DFT results

Compound, Space group, lab value, Functional, Remark, Result
LiRh3O6, P2/m, -, DFT-r2SCAN, -, cell volume per atom 11.3 A^3/atom
rhombohedral TlLaTe2, No. 166, -, r²SCAN+rVV10, -, cell volume per atom 37.3 A^3/atom
orthorhombic Gd2GaTaO7, No. 74, -, DFT-r2SCAN, -, crystal density 8.29 g/cm^3; energy relative to competing phases 51 meV per atom; crystal binding energy relative to isolated atoms 6.74 eV atom⁻¹
(130)-oriented orthorhombic MgTi2O4 surface, No. 63, -, DFT-PBEsol, -, work function 2.24 eV
orthorhombic BiVO4, No. 60, BiVO4 (C2/c): bulk modulus = 150 GPa, DFT-r2SCAN, -, bulk modulus K 89 GPa
V4B3N, Cmcm, -, DFT-r2SCAN, -, bulk modulus K 277 GPa
(0001)-oriented trigonal ZrSi2N4 surface, No. 164, -, DFT-r2SCAN, -, γ_surf 0.07 J m⁻²
tetragonal CaY4Cu4Zn, No. 83, -, DFT-r2SCAN, -, crystal density 5.55 g/cm^3; energy relative to competing phases 30 meV per atom; crystal binding energy relative to isolated atoms 3.78 eV atom⁻¹; D(EF) 0.64 per eV per atom
tetragonal CsCu6O8, No. 83, -, DFT-r2SCAN, -, crystal density 5.29 g/cm^3; energy relative to competing phases 45 meV per atom; crystal binding energy relative to isolated atoms 3.90 eV atom⁻¹; D(EF) 0.26 per eV per atom
orthorhombic ordered Ta0.5Nb0.5N, No. 44, -, "RPA on RPBE's orbitals, for r²SCAN's lowest face", -, surface energy in the random phase approximation 3.23 J m⁻²
monoclinic RhPd2As6, No. 14, -, DFT-r2SCAN, -, cell volume per atom 18.4 A^3/atom
tetragonal ZnSbAsO6, No. 102, -, r²SCAN+rVV10, -, formation enthalpy -1.53 eV atom⁻¹
BaAgP, P63/mmc, -, DD-RSH-CAM with spin-orbit coupling, -, calculated energy by which the lowest direct gap exceeds the band gap with the DD-RSH-CAM functional 0.30 eV
CsKSi2, I41/acd, -, DFT-r2SCAN, -, cell volume per atom 34.5 A^3/atom
trigonal Li2CuPO4, No. 154, -, "derived from HSE06, and from the study of self-trapping (r²SCAN, with the carrier's self-interaction removed), with any spin-orbit correction", -, "calculated energy gap, corrected for any spin-orbit coupling, minus the depth of the self-trapped hole (STH) state measured from the VBM 1.79 eV"
(301)-oriented tetragonal NaGaGeO4 surface, No. 82, -, DFT-r2SCAN, may be polar, γ_surf 1.11 J m⁻²